DFT results

| compound | symmetry | system | theory | ionization energy [eV] | expt. |
|---|---|---|---|---|---|
| ScTaO4 | C2/m | (001) surface, 19.5 Å film | DFT-PBEsol | 6.7 | - |
| HgMgSeTe (11-20) surface | R3m, rhombohedral | 4.4 Å slab | DFT-r2SCAN | 5.9 | - |
| B2 ClCs (110) surface | - | 11.5 Å slab | DFT-PBEsol | 5.5 | ClCs (Pm-3m): ionisation energy 7.71 eV (photoelectric threshold) |
| CNNaO (11-20) surface | R3m, rhombohedral | 3.5 Å slab | HSE06@PBE | 7.6 | - |
| Sc2AlN3 | I4/mmm | (001) surface, 13.1 Å film | RPBE | 2.7 | - |
| LiGaS2 (lithium gallium sulfide) | R3m, rhombohedral | (11-20) face, 9.0 Å slab | HSE06@PBE | 6.6 | - |
| GeO4Si (100) surface | C2/m, monoclinic | 13.1 Å slab | HSE06@PBE | 7.8 | - |
| Bi2Te3 (bismuth telluride) | R-3m, rhombohedral | 2D sheet, thickness of 3 layers | optB86b-vdW | 5.1 | Bi2Te3 (R-3m): ionisation energy 5.3 eV (photoemission threshold) |